HfZrO4 (Pc), (W_{Hf} + V_{Hf}) complex, polar orthorhombic phase, alternating Hf/Zr (001) layers, charge state -3, S = 1/2, approximately C1 symmetry
functional: DD-PBE0 on HSE06 geometries
N↑ − N↓ summed over all Hf atoms: 0.01 electrons
N↑ − N↓ summed over all O atoms: 0.22 electrons
N↑ − N↓ summed over all W atoms: 0.73 electrons
N↑ − N↓ summed over all Zr atoms: 0.04 electrons

monoclinic HfO2 (P21/c), Ti on Hf's site next to interstitial Li, net spin 1 μB at charge 0 and 2 μB at charge -1
functional: HISS
remark: such values missed their lab check
vertical transition energy for radiative electron capture, initial charge state 0: 0.09 eV
vertical photoionisation energy for electron release from charge state -1: 2.17 eV

cassiterite (SnO2), He_{i}, at the energy minimum of the migration path
functional: HSE06 hybrid DFT
remark: not checked against measurements
relaxation volume in charge state 0: 2.6 Å³

hydroxylated anatase TiO2(001), with 4.7 terminal OH per nm², surface Ti atom (bonded to 6 O; 1.5 Å below the adsorbate-free surface's top heavy atom) beside intact adsorbed EtCOOH, coverage 0.78 per nm²
functional: r²SCAN on r²SCAN+rVV10 geometries
remark: the real surface's full reconstruction is left out
Bader charge on Ti in the ground state: 2.29 e
Bader charge of Ti with the core hole (hole charge included): 2.10 e

amorphous oxide with a metal composition of In:Ga:Zn = 1:1:2, Ga atom (bonded to 4 O; 3.39 Å from the defect) at interstitial H (charge +1; as a hydroxyl; nearest metals Zn at 2.4 Å, Zn at 2.6 Å, Ga at 2.6 Å, In at 2.8 Å and Ga at 2.8 Å)
functional: LAK on r²SCAN geometries
remark: such values missed their lab check; a learned potential made the glass
⁷¹Ga quadrupolar coupling constant C_Q: -9.4 MHz

Rh(cod) adsorbed on Rh(100), cod: 1,5-cyclooctadiene
functional: r²SCAN+rVV10//rev-vdW-DF2
remark: the same calculation in rev-vdW-DF2 missed its lab check
formation energy referenced to solid Rh and gas-phase CH4 and H2: 6.97 eV

anatase TiO2 with 2 Er for Ti and 1 O vacancy in 12 formula units, lowest arrangement found, stress-free, space group P1, the ideal anatase cell's axes a ≤ b
functional: DFT-LDA
remark: the same calculation in r2SCAN+rVV10 missed its lab check
ratio of the soft-mode dielectric strength to the ionic permittivity along a: 0.10
proportion of the ionic dielectric response along c arising from the soft phonon: 0.15

CH2CCH2 on the Hf/N-terminated (100) surface of HfN
functional: RPBE//rev-vdW-DF2
remark: the same calculation in rev-vdW-DF2 missed its lab check on binding energies
Gibbs adsorption energy within the harmonic approximation at 200 °C and 10 Pa: 0.02 eV
Gibbs adsorption energy within the harmonic approximation at 300 °C and 10 Pa: 0.28 eV
Gibbs adsorption energy within the harmonic approximation at 400 °C and 10 Pa: 0.55 eV

reaction Mo(PhMe)2* → Mo(PhMe)* + PhMe* on Mo(110) precovered with 9.1 H per nm², in-plane cell area 1.75 nm²
functional: harmonic transition-state theory on rev-vdW-DF2
remark: this method missed its lab check on clean surfaces' barriers; the path may rise further; only an estimate, as no saddle converged; may be too fast, as any rise to the separated fragments isn't counted
200 °C forward rate constant, log10(k/s⁻¹): 2.8
300 °C forward rate constant, log10(k/s⁻¹): 4.4
400 °C forward rate constant, log10(k/s⁻¹): 5.5

fragmentation of adsorbed CHCHC into CHC and CH adspecies on Al-terminated Ni2Al3(10-11)
functional: optB88-vdW//rev-vdW-DF2
remark: the same calculation in rev-vdW-DF2 missed its lab check; a much lower path may exist
reaction barrier measured from the adsorbed reactant: 1.53 eV

H-terminated Si(100)-(2×1) (one H per dimer atom), band of the Si-H stretch of SiH bonded to three Si (4 modes per cell) at the reacting site after the step Si-H* + Ru(EtCp)(dmpd) → Si-Ru(EtCp)* + Hdmpd (dmpd = 2,4-dimethylpentadienyl), in-plane cell area of 1.2 nm²
functional: rev-vdW-DF2
remark: not checked against measurements; the product may have lower forms
integrated IR absorption intensity per cell, polarised along the surface normal: 39 km/mol

low-cristobalite SiO2(101) (single-silanol coverage: 4.9 nm⁻²), band of the rock of CH3 bonded to Si (the highest in wavenumber of 3 such; 3 modes per cell) at the reacting site before the step O-SiMe3* + [AlMe2(OiPr)]2 → O-Al2Me3(OiPr)2* + SiMe4 (earlier: SiMe3(NMe2) binds at O-H and loses NMe2 as HNMe2), in-plane cell area of 1.6 nm²
functional: r²SCAN+rVV10
participation of the named motion in the band: 68 %